Computed values

WMoO6, sheet by WC → CBM effective mass 0.54 mₑ
Ti4Hf3N7 in C2/m by r²SCAN → enthalpy of formation -1.9 eV/atom
W5TaN6 in P-6m2 by GGA-PBE → cell volume per atom 10 Å³ per atom
Ga5InP3As3 in P3m1, 3 GPa by GGA-PBE → CBM effective mass 0.06 mₑ
InScN2 in P4/mmm by GGA-PBE → cell volume per atom 12 Å³ per atom
Ge2PtS4Se2 in P-3m1 by rev-vdW-DF2 → calculated band-gap energy 0.0 eV
NbTi3O8 in C2/m, +1.5% biaxial strain in the (001) plane by revPBE → net magnetization 0.0 μB per atom
TiSiO4 in Cmmm, (001) biaxial strain, ε_∥ = +1.6%, ε_⊥ = 0 by GW (G₀W₀@LDA) → calculated E_g (direct) 2.774 eV
WTi in P4/mmm by GGA-PBE → density of states within about 0.2 eV of the Fermi energy 1.170 states/eV per atom, average v_F 3.939 10⁵ m/s, spin polarization around the Fermi energy 0.63 %, maximum local spin moment 0.276 μ_B
SiSe2 in I-42d by r²SCAN (remark: doubtful) → directionally averaged hole effective mass (harmonic mean) 1.062 mₑ
MgNaCsSe2 in P-4m2 by DFT-LDA → CBM effective mass 0.22 mₑ
NiCoRu2 in R-3m by GGA-PBEsol → enthalpy of formation 0.2 eV/atom
Na2K2OI2 in I4/mmm, (001) biaxial strain, ε = +1.2% by GGA-PBEsol → strain along the (001) plane normal -0.633 %
AlGaInP3 in P3m1 by GGA-PBEsol → minimum optical phonon frequency ω_min at the Γ point (imaginary modes negative) 57.06 cm-1
Sn4ZnMgO10 in Amm2, (001) biaxial strain, ε = -1% by GGA-PBEsol → cell volume per atom 13 Å³ per atom
Sn4Ni3Pd in Pm, (100) biaxial strain, ε = +2% by GGA-PBEsol → unit cell dimension a 5.782 Å, unit-cell parameter b 3.886 Å, lattice parameter c 6.118 Å, ρ_calc 9.149 g/cm^3, avg. NN distance r_NN 2.554 Å, shortest Sn–neighbor distance in the first coordination shell 2.497 Å